Q: What does r2SCAN give for ScAgAl (P6̄m2)?
A: The magnetic moment is 0.09 μ_B/atom.

Q: What does r²SCAN+rVV10 give for RbNaCuBr₄ (P1̄)?
A: The magnetic moment is 0.00 μ_B/atom.

Task: estimate the r2SCAN result for La₂NiPt₆B (R3̄m).
Answer: magnetic moment 0.00 μ_B/atom

Q: What does r2SCAN give for Sc₆ZnIn₃ (P2₁/m)?
A: The magnetic moment is 0.25 μ_B/atom.

Q: What does r2SCAN give for ZrCoIrZn (F4̄3m)?
A: The magnetic moment is 0.00 μ_B/atom.

Q: What does r²SCAN+U give for CoGa₂O₄ (P4₁22)?
A: The magnetic moment is 0.00 μ_B/atom.

Q: What does r2SCAN give for Cr₅B₆ (Cmmm)?
A: The magnetic moment is 0.00 μ_B/atom.

Task: estimate the r²SCAN+U result for Mg₆NiO₈ (Fm3̄m).
Answer: magnetic moment 0.00 μ_B/atom

Q: What does r2SCAN give for YbPdGe (Imm2)?
A: The magnetic moment is 0.01 μ_B/atom.

Q: What does r2SCAN give for Fe₅Rh₆Cu (Cmmm)?
A: The magnetic moment is 1.90 μ_B/atom.

Q: What does r²SCAN+rVV10 give for NaPtI₄ (C2/m)?
A: The magnetic moment is 0.00 μ_B/atom.

Task: estimate the r²SCAN+U result for RaCoO2Br (Cmcm).
Answer: magnetic moment 0.00 μ_B/atom

Q: What does r²SCAN+U+rVV10 give for BaCoCl₄ (I4₁/amd)?
A: The magnetic moment is 0.00 μ_B/atom.

Q: What does r2SCAN give for Sc12Fe6Bi (Im-3)?
A: The magnetic moment is 0.37 μ_B/atom.

Q: What does r2SCAN give for RbAgIrF6 (C2)?
A: The magnetic moment is 0.11 μ_B/atom.

Task: estimate the r²SCAN+rVV10 result for CsNiPaTe₃ (P2₁/m).
Answer: magnetic moment 0.01 μ_B/atom

Q: What does r2SCAN give for Ti2NiPtGa2 (P-6m2)?
A: The magnetic moment is 0.00 μ_B/atom.

Q: What does r2SCAN give for KCo₂S₂ (I4/mmm)?
A: The magnetic moment is 0.00 μ_B/atom.

Q: What does r2SCAN give for Ti₂MnRh₂CuAl₂ (P4̄m2)?
A: The magnetic moment is 0.00 μ_B/atom.

Q: What does r2SCAN give for La₅PtCu₂ (I4/mcm)?
A: The magnetic moment is 0.24 μ_B/atom.

Q: What does r²SCAN+rVV10 give for K2ReI4Cl2 (C2/m)?
A: The magnetic moment is 0.00 μ_B/atom.

Task: estimate the r²SCAN+U result for Ba₃Fe₂TiO₉ (P6₃mc).
Answer: magnetic moment 0.00 μ_B/atom

Task: estimate the r²SCAN+rVV10 result for C₉H₁₃EuN₄O₉ (P1̄).
Answer: magnetic moment 0.17 μ_B/atom

Q: What does r2SCAN give for Y₃ZnSi₃ (Imm2)?
A: The magnetic moment is 0.07 μ_B/atom.

Q: What does r2SCAN give for NiRh₈ (I4/mmm)?
A: The magnetic moment is 0.00 μ_B/atom.

Q: What does r²SCAN+U+rVV10 give for CsRbFeCl4 (P-1)?
A: The magnetic moment is 0.00 μ_B/atom.

Task: estimate the r²SCAN+U+rVV10 result for CsTl₂MnBr₆ (P2₁/c).
Answer: magnetic moment 0.40 μ_B/atom

Q: What does r²SCAN+rVV10 give for Pa2Br8Cl (C2/m)?
A: The magnetic moment is 0.09 μ_B/atom.

Task: estimate the r2SCAN result for Ti12Sn3Sb (Pmmm).
Answer: magnetic moment 0.84 μ_B/atom

Task: estimate the r²SCAN+U result for CaCo(SO₄)₂ (C2/m).
Answer: magnetic moment 0.00 μ_B/atom

Q: What does r²SCAN+U give for U₂Ta₆O₁₉ (Cmcm)?
A: The magnetic moment is 0.15 μ_B/atom.

Q: What does r²SCAN+U+rVV10 give for MgMn₄Cr₂O₁₂ (C2)?
A: The magnetic moment is 0.95 μ_B/atom.